According to MGGAC, the (110) surface of Cs2KIrH6 (Fm-3m) (12.4 Å film) has an electron affinity of 0.74 eV. At the DFT (r2SCAN) level, the (010) surface of MgSnPAs (Cc) (8.5 Å film) shows an electron affinity of 4.28 eV. According to r²SCAN+D3(BJ), a freestanding sheet of triclinic GaS<sub>2</sub> (P-1) (3 layers) has an electron affinity of 3.82 eV. According to DFT (PBEsol), a (010) slab of monoclinic CaSr<sub>5</sub>O<sub>6</sub> (C2/m) (10.8 Å film) has an electron affinity of 1.18 eV. At the N12 level, a (110) slab of monoclinic HgTlLiTe<sub>2</sub> (C2/m) (8.6 Å film) shows an electron affinity of 3.21 eV. According to DFT (PBEsol), a (11-20) slab of trigonal Eu<sub>2</sub>H<sub>3</sub>Br (P-3m1) (5.9 Å film) has an electron affinity of 1.70 eV. According to DFT (PBEsol), a freestanding sheet of P<sub>2</sub>WO<sub>8</sub> has an electron affinity of 7.91 eV. According to DFT (PBEsol), the (100) surface of Mg2HgZnSe4 (I-42m) (5.9 Å film) has an electron affinity of 4.78 eV. At the mBEEF level, the (110) surface of GeSiC (I41md) (7.1 Å film) shows an electron affinity of 4.96 eV. According to DFT (LDA), a freestanding sheet of triclinic ScSe<sub>2</sub> (P-1) (2 layers) has an electron affinity of 4.92 eV. According to HLE17, a (110) film of Al2SbBi (about 9 Å thick) has an electron affinity of 4.46 eV. According to DFT (r2SCAN), a (010) slab of monoclinic CsAsH<sub>2</sub> (Cm) (14.8 Å film) has an electron affinity of 1.31 eV. According to DFT (r2SCAN), the neutral point defect V<sub>Se</sub> (next to 3 Al) in a sheet of AlInSe<sub>3</sub> (45-atom cell) (remark: doubtful) has an electron affinity of 5.78 eV. According to WC, a (010) slab of orthorhombic Na<sub>2</sub>CsF<sub>3</sub> (Immm) (11.4 Å film) has an electron affinity of 1.01 eV. According to DFT (PBEsol), a (010) slab of monoclinic SnAuSbTe<sub>3</sub> (P2<sub>1</sub>/m) (8.6 Å film) has an electron affinity of 4.13 eV. At the AM05 level, a (11-20) slab of rhombohedral SnBaO<sub>3</sub> (R-3) (5.7 Å film) shows an electron affinity of 2.28 eV. In the lab, SnBaO3 (Pm-3m) shows an electron affinity of 3.91 eV. According to PBEsol+U, a (110) slab of monoclinic Cu<sub>3</sub>Ag<sub>2</sub>F<sub>8</sub> (C2/m) (10.2 Å film) has an electron affinity of 5.47 eV. According to LAK, a (0001) slab of rhombohedral Bi<sub>2</sub>Mg<sub>3</sub> (R-3c) (8.6 Å film) has an electron affinity of 3.34 eV. At the r²SCAN+rVV10 level, a freestanding sheet of monoclinic HfSTe (P2<sub>1</sub>/m) (2 layers) shows an electron affinity of 4.94 eV. At the hybrid DFT (HSE06) level, a (11-20) slab of hexagonal BeNaP (P-6m2) (3.7 Å film) shows an electron affinity of 1.86 eV. At the mBEEF level, a (11-20) slab of trigonal ZnCdBeTe<sub>3</sub> (P3m1) (8.5 Å film) shows an electron affinity of 3.46 eV. At the DFT (r2SCAN) level, a (010) slab of monoclinic ZnCu<sub>2</sub>SiS<sub>3</sub>Te (Cm) (7.5 Å film) shows an electron affinity of 3.63 eV. According to HISS, a (010) slab of monoclinic HgCu<sub>2</sub>SiSSe<sub>3</sub> (Cm) (4.0 Å film) has an electron affinity of 3.98 eV. According to DFT (r2SCAN), a (101) slab of scheelite VScO<sub>4</sub> (8.8 Å film) has an electron affinity of 3.72 eV.